[PBE+D3(BJ)] MgCaCl4 [P-3m1]: cell length a = 3.833 angstrom, unit-cell edge length c = 11.69 angstrom, density = 2.302 g cm⁻³, ⟨d_NN⟩ = 2.627 angstrom
[vdW-DF-cx] CoAuSn8 [C222]: density of states N(E) averaged over approximately E_F ± 0.2 eV = 0.450 states/eV per atom
[PET-MAD-S 1.6 (machine-learned potential)] In4B3P7 [R3m]: lowest q = 0 optical phonon frequency ν_opt (minus sign if imaginary) = 31.99 cm^-1
[revTPSS] Zn2Hg2CdS5 [Imm2]: ΔH_f = -0.4 eV atom⁻¹
[GGA-PBE] RuTiBa2O6 [Amm2], (001) biaxial strain, ε = +1.5% (remark: doubtful): net magnetization = 0.1 Bohr magnetons per atom
[GGA-PBEsol] stannite SnMnCu2Se4 [I-42m], shear strain of +3.6% between the [001] and [100] directions: net magnetization = 0.6 Bohr magnetons per atom
[AM05] CoCuGeSi [Pmc21], +2.4% uniaxial strain along [010]: calculated VBM–CBM gap = 0.0 eV
[DFT-LDA] MgCuO2 [P4mm] (remark: doubtful): density of states N(E) averaged over approximately E_F ± 0.4 eV = 0.229 states/eV per atom